Formula	Symmetry	Theory	Result
CaYFe₂O₆	No. 31	r2SCAN+U	ΔE_f -2.54 eV/atom
NbNiRuZn	No. 119	r2SCAN meta-GGA	absorption cross section per unit volume of a small sphere in water from 400 to 700 nm 9.7 μm²/μm³; absorption cross section per unit volume of a small sphere in water from 700 to 1350 nm 3.6 μm²/μm³
C3H6IN3S2	C2/c	r2SCAN+rVV10	C 2p PDOS per atom integrated over occupied states 2.2; barycentre of the filled part of the C 2p band referenced to the valence band edge E_v -6.08 eV; H 1s PDOS per atom integrated over occupied states 0.5; barycentre of the filled part of the H 1s band referenced to the valence band edge E_v -7.14 eV; N 2p PDOS per atom integrated over occupied states 3.6; barycentre of the filled part of the N 2p band referenced to the valence band edge E_v -5.22 eV
Rh6SiB3	P21/m	r2SCAN meta-GGA	reflectivity (450 nm) 41 %; reflectivity (550 nm) 46 %; reflectivity (633 nm) 53 %; reflectivity (650 nm) 54 %
Ti₂Au₈Al	No. 71	r2SCAN meta-GGA	ε_1 at 633 nm 1.8; optical dielectric constant (imaginary part, 633 nm) 20
WMnP₂	No. 194	r2SCAN meta-GGA	ε_1 at 633 nm 10; optical dielectric constant (imaginary part, 633 nm) 19
K₂Sc₂NpO₆	No. 12	r2SCAN meta-GGA	cell volume per atom 16.1 Å³/atom
FeBeSi	No. 43	r2SCAN meta-GGA	zz component of the Fe electric-field-gradient tensor in its principal axis system -3.74 ×10²¹ V/m²; Fe quadrupolar asymmetry parameter η_Q 0.50; zz component of the Be electric-field-gradient tensor in its principal axis system -0.30 ×10²¹ V/m²; Be quadrupolar asymmetry parameter η_Q 0.35; Be NQCC (absolute value) 0.389 MHz; position of the highest-frequency peak in the beryllium NQR spectrum 0.198 MHz